Computed values

CCSD(T)//ωB97X-D3(BJ) run on gas-phase dissociative ionization e⁻ + SnMe(OH)3 → Sn(OH)3⁺ + CH3 + 2 e⁻ (remark: not checked against measurements) finished: thermodynamic threshold (T = 0 K) = 11.02 eV
r2SCAN run on 2H-AlN, arsenic substituting for aluminum, neutral charge state finished: As self-force constant along the softest principal axis = 16.3 eV/Å², middle eigenvalue of the on-site force-constant matrix of As = 16.3 eV/Å², on-site IFC of As (stiffest axis) = 21.0 eV/Å²
r2SCAN run on monoclinic HfO₂ (P2₁/c, No. 14), iridium substituting for hafnium, μ_tot(q = -4) = 1 μB, μ_tot(q = -5) = 0 μB, q = -5 in a metastable atomic configuration (remark: one charge is never the lowest (negative U); an unsure charge correction; the host also self-traps holes; such energies were too low in their lab check) finished: photon energy of vertical emission on hole capture at charge -5, if radiative = 3.16 eV
scalar-relativistic MP2 run on an isolated pair of neutral Ba and Hg atoms, lowest electronic state found, relative to the separate atoms (remark: not checked against measurements) finished: potential energy of interaction with the atoms 0.45 Å apart = 6542.5 eV, potential energy of interaction with the atoms 0.5 Å apart = 4751.6 eV, potential energy of interaction with the atoms 0.6 Å apart = 2651.2 eV, potential energy of interaction with the atoms 0.7 Å apart = 1536.7 eV, potential energy of interaction with the atoms 0.9 Å apart = 588.7 eV, potential energy of interaction with the atoms 1 Å apart = 371.9 eV
rev-vdW-DF2//r2SCAN+rVV10 run on pristine Cu(111), trichloro(cyclopentadienyl)hafnium adsorbed on a full inhibitor layer of aniline (bound by aniline → C6H6N* + ½ H2; 5.4 per nm²), less one molecule per cell,, 1.48 nm² supercell (remark: not checked against measurements) finished: adsorption energy of the intact molecule, negative when bound = -0.52 eV
r2SCAN-D4//ωB97X-D3(BJ) run on gas-phase dissociative electron attachment e⁻ + MePO3H2 → PO(OH)2⁻ + CH3, parent molecule: methylphosphonic acid (remark: not checked against measurements) finished: thermodynamic threshold (T = 0 K) = 1.50 eV
harmonic transition-state theory on rev-vdW-DF2 run on H₂O* → OH* + H* on O-precovered Al/Ni-terminated NiAl(110) (10.7 O/nm²), surface cell area 0.94 nm² (remark: this method missed its lab check on clean surfaces' barriers; the surface itself rearranges; the barrier may be too high, as the path starts above the reactants' lowest state) finished: lg(k_fwd/s⁻¹) at 200 °C = 3.1, lg(k_fwd/s⁻¹) at 300 °C = 4.8, lg(k_fwd/s⁻¹) at 400 °C = 6.0
rev-vdW-DF2 run on CHCHCHC(ads) → C₂H₂(ads) + CHC(ads) on mixed-terminated (Al/Rh) RhAl(110) (remark: this method missed its lab check; a much lower path may exist) finished: transition-state energy relative to the adsorbed reactant = 1.39 eV
r2SCAN+rVV10 on rescaled PBEsol geometries run on cubic Mo (411) surface (Im3̄m, No. 229), vicinal to (211), no surface reconstruction (remark: not checked against measurements) finished: work function = 3.9 eV; vs lab value: Mo (Im-3m): work function 4.53 eV (approximate, electrode metal)
PBE0-D3(BJ)//ωB97X-D3(BJ) run on gas-phase reaction between NbI₅ and SiH₃ yielding NbI₄ and SiH₃I by abstraction (remark: the same calculation in ωB97M-V missed its lab check on transition metals' reaction enthalpies) finished: reaction enthalpy ΔHr (298 K) = -175.9 kJ/mol
LAK on r2SCAN geometries run on am-Ga₂O₃, Ga atom (bonded to 5 O; to 4 O without the defect; 3.79 Å from the defect) at interstitial H (charge -1; as a hydroxyl; nearest metals Ga at 2.4 Å, Ga at 2.6 Å, Ga at 2.7 Å, Ga at 2.8 Å and Ga at 2.9 Å) (remark: such values missed their lab check; a learned potential made the glass; metals trap two of the electrons, and in HSE06 such forms are almost never as stable as charge +1; includes a lasting rearrangement of the glass) finished: ⁷¹Ga quadrupolar coupling constant C_Q = -14.6 MHz
r2SCAN + Landauer transport run on the Σ3 (77-2)/(1 1 10)[1-10] asymmetric tilt grain boundary in bcc Nb (remark: this method missed its lab check; may not be converged) finished: resistance–area product (RA) = 0.543 fΩ m², average probability that an electron coming from the (772̄) grain is reflected = 49.8 %, average probability that an electron coming from the (1 1 10) grain is reflected = 51.8 %, areal Landauer conductance = 0.9347 ×10¹⁵ S/m²
ωB97M-V//PBE0-D3(BJ) run on the gas-phase reaction Ti(NMe2)3(NEt2) → Ti(NHEt)(NMe2)3 + C2H4 (remark: not checked against measurements) finished: one-step enthalpy of the transition state relative to the reactants at 298 K = 267.9 kJ/mol, single-step barrier height in Gibbs free energy at 298 K and 1 bar = 273 kJ/mol, single-step barrier height in Gibbs free energy at 500 K and 1 bar = 275 kJ/mol, single-step barrier height in Gibbs free energy at 700 K and 1 bar = 276 kJ/mol
rev-vdW-DF2 run on an adlayer of chd on Ir(111), 1.03 nm² cell, chd: 1,3-cyclohexadiene (remark: not checked against measurements) finished: mean energy of adsorption per adsorbed species at 1.0 nm⁻² (more negative = stronger binding, zero = unbound) = -2.53 eV, mean energy of adsorption per adsorbed species at 1.9 nm⁻² (more negative = stronger binding, zero = unbound) = -2.34 eV, mean energy of adsorption per adsorbed species at 2.9 nm⁻² (more negative = stronger binding, zero = unbound) = -2.17 eV
r2SCAN+rVV10 run on InGaZnO₄ (amorphous, bare surface), surface Ga atom (bonded to 3 O; 1.3 Å below the adsorbate-free surface's top heavy atom) beside reacted AlMe2Cl (split into CH3AlCl (on O) and CH3 (on O)), adsorbate coverage of 0.86 per nm² (remark: one small patch, and a learned potential made the glass; other products may be lower) finished: distance from Ga to its nearest bonded O neighbour = 1.87 Å, longest Ga–O bond length = 1.95 Å
ωB97M-V//ωB97X-D3(BJ) run on gas-phase dissociation ZrCl3(NEt2)⁺ → ZrCl2(NEt2)⁺ (rearranged) + Cl (remark: not checked against measurements) finished: dissociation energy at 0 K = 3.18 eV